Crystal; Symmetry; System; Method; Mean distance from C to its 6 nearest neighbours [Å]
Hf4CN; No. 65; 1 + 1 superlattice; DFT (PBE); 2.265